Computed values

- manganese dioxide (space group Fd-3m), (001) slab, 6.0 Å thick film: vdW-DF2 (remark: not the ground state; doubtful: it includes the strain energy of another functional's geometry) γ<sub>surf</sub> 1.02 J/m2
- Cu1 Ga2 Pd3 (space group P4/mmm), (110) slab, 8.9 Å thick film: MACE-MPA-0 (machine-learned potential) γ<sub>surf</sub> 0.87 J/m2
- rhombohedral trinickel diselenide, (10-10) slab, 5.1 Å thick film: MACE-MPA-0 (machine-learned potential) γ<sub>surf</sub> 0.76 J/m2
- Ni3Si4 (space group R-3m), (11-20) surface, 7.2 Å film: SevenNet-l3i5 (machine-learned potential) γ<sub>surf</sub> 1.49 J/m2
- germanium dioxide (space group C2/m), (100) slab, 13.7 Å thick film: LDA (remark: doubtful: it includes the strain energy of another functional's geometry) γ<sub>surf</sub> 1.06 J/m2
- Hf4 Mn1 (space group I4/m), (110) slab, 10.9 Å thick film: vdW-DF-cx (remark: doubtful: it includes the strain energy of another functional's geometry) γ<sub>surf</sub> 1.87 J/m2
- Ag2 Ti1 (space group P6/mmm), (10-11) slab, 6.7 Å thick film: HSE06 (remark: doubtful: it includes the strain energy of another functional's geometry) γ<sub>surf</sub> 1.17 J/m2
- chrome carbide (space group R-3c), (0001) slab, 6.8 Å thick film: HSE06 (remark: doubtful: it includes the strain energy of another functional's geometry) γ<sub>surf</sub> 2.73 J/m2
- MnAl (space group Pmma), (100) surface, 14.9 Å film: HSE06 (remark: doubtful: it includes the strain energy of another functional's geometry) γ<sub>surf</sub> 1.24 J/m2
- Fe5 Ni1 Pd3 Pt1 (space group P4mm), (110) slab, 7.5 Å thick film: HSE06 (remark: doubtful: it includes the strain energy of another functional's geometry) γ<sub>surf</sub> 1.65 J/m2
- C4 N1 Zr5 (space group Immm), (001) slab, 16.4 Å thick film: HSE06 (remark: doubtful: it includes the strain energy of another functional's geometry) γ<sub>surf</sub> 3.58 J/m2
- K1 O1 Tl1 (space group C2/m), (010) slab, 5.4 Å thick film: r2SCAN γ<sub>surf</sub> 0.41 J/m2
- In2 Ir1 Rh1 (space group Fm-3m), (110) slab, 4.5 Å thick film: r2SCAN γ<sub>surf</sub> 1.38 J/m2
- Co1 P1 Te1 (space group P2<sub>1</sub>3), (001) slab, 8.6 Å thick film: PET-OMat-S (machine-learned potential) γ<sub>surf</sub> 0.73 J/m2
- Ba1 Cu1 P1 S4 (space group I-4), (100) slab, 16.9 Å thick film: HSE06 γ<sub>surf</sub> 0.11 J/m2
- Ag1 Co3 Cu3 (space group R3m), (11-20) slab, 3.8 Å thick film: LDA (remark: doubtful: it includes the strain energy of another functional's geometry) γ<sub>surf</sub> 2.55 J/m2